According to PW91, the (11-20) facet of hexagonal CoCu (space group P-6m2, no. 187) (8.6-Å-thick slab) has a density of states within about 0.2 eV of the Fermi level of 1.090 states/eV per atom, a spin polarisation near the Fermi level of -68.66 % and a largest spin moment on one atom of 1.757 μB.
At the PW91 level, a (001)-oriented slab of Nb3Au2 (thickness ≈ 8 Å, Zn substituted for the outermost Au) shows a density of states within about 0.2 eV of the Fermi level of 1.003 states/eV per atom.